Calculated properties

Task: estimate the PET-OMat-S (machine-learned potential) result for Au2 Co3 In1 Ni10 (space group Pmmm).
Answer: formation energy 0.10 eV/atom

Q: What does r²SCAN give for a (110)-oriented surface of Ag8 In3 (space group C2/m) (11.2 Å thick film)?
A: The surface energy is 0.92 J/m2.

Task: estimate the GGA-PBEsol result for Y2VAsO8 (space group I-4m2).
Answer: static dielectric constant 10.6

Q: What does r²SCAN give for a (101) film of Ta3WMn2 (about 12 Å thick ({310} on the underlying cubic axes))?
A: The magnetic moment is 0.34 μB/atom.

Task: estimate the r²SCAN result for substitutional Y on the Ti site in cubic Ti2C (sublattice concentration 1/32).
Answer: density of states within about 0.4 eV of the Fermi level 0.517 states/eV per atom

Task: estimate the r²SCAN result for a (001)-oriented surface of Mo1 Si1 Zr1 (space group Pnma) (12.3 Å thick film).
Answer: work function 4.10 eV

Task: estimate the optB86b-vdW result for substitutional Ni on the vanadium site in CsCl-type VRu (sublattice concentration 1/16) (remark: doubtful: it includes the strain energy of another functional's geometry).
Answer: substitution energy -0.43 eV

Task: estimate the HSE result for a (110)-oriented surface of Au5 Hf1 (space group C2/m) (14.4 Å thick film) (remark: doubtful: it includes the strain energy of another functional's geometry).
Answer: surface energy 1.28 J/m2